Calculated properties

SnSi4Ge2C in Pm; r²SCAN; average nearest-neighbor distance for silicon atoms 2.119 angstrom; average nearest-neighbor distance for germanium atoms 2.278 angstrom